Q: What does DFT-r2SCAN give for orthorhombic ordered GaSb₀.₅As₀.₅ [#31]?
A: The volume is 25.7 Å³/atom.

Task: estimate the DFT-PBE result for tetragonal Y₂CoSn₈ [#123].
Answer: calculated band gap 0.00 eV

Task: estimate the DFT-PBEsol result for gamma-TiCu [#129] (+1.5% strain along [110], no Poisson relaxation).
Answer: calculated band gap 0.00 eV

Q: What does DFT-PBE give for monoclinic Sc₂YAl₂N₅ [#12]?
A: The volume is 11.0 Å³/atom.